crystal & space group & functional & cell volume per atom [Å3/atom] \\
\hline
RbNaI$_{2}$O$_{6}$ & Pm & r²SCAN & 18.4 \\